Calculated properties

At the PBEsol level, rhombohedral Mg4PdZn2 [R-3m] (same cell size and shape as Mg4PdAu2) shows a N(E) within ~0.2 eV of E_F of 0.313 states/eV per atom.
According to PBEsol, tetragonal Y5LiIn4 [P4/mmm] has a N(E) within ~0.2 eV of E_F of 0.683 states/eV per atom.
At the r2SCAN level, monoclinic KS8 [C2/m] (1.5 GPa) shows a N(E) within ~0.2 eV of E_F of 0.431 states/eV per atom.
At the HSE06 level, tetragonal TaTiMoPd [P4mm] shows a N(E) within ~0.2 eV of E_F of 0.486 states/eV per atom and an average Fermi velocity of 5.064 10⁵ m/s.
According to r2SCAN, tetragonal Co3Ni2 [P4/mmm] (biaxial ε_∥ = +2.25%, (110) plane) has a N(E) within ~0.2 eV of E_F of 0.792 states/eV per atom, a spin polarization P close to the Fermi level of -64.39 % and a maximum site-projected spin moment of 1.941 μ_B.
At the LDA level, tetragonal Sr2RhCdN [P4/mmm] (+2% strain along the [001] axis, no transverse cell relaxation) shows a N(E) within ~0.2 eV of E_F of 0.405 states/eV per atom, a strain energy of 7.549 meV per atom and a uniaxial stress σ (positive in tension) of 5.334 GPa.
At the optB88-vdW level, B2 RhGa shows a N(E) within ~0.2 eV of E_F of 0.450 states/eV per atom, an average Fermi velocity of 4.408 10⁵ m/s, a stiffness matrix element C11 of 210.4 GPa and a stiffness matrix element C12 of 139.8 GPa.
According to HSE06, tetragonal YMnFeGe2 [I-4m2] (biaxial ε_∥ = +0.75%, (001) plane) has a N(E) within ~0.2 eV of E_F of 0.391 states/eV per atom, a spin polarization P close to the Fermi level of -25.00 % and a maximum site-projected spin moment of 3.584 μ_B.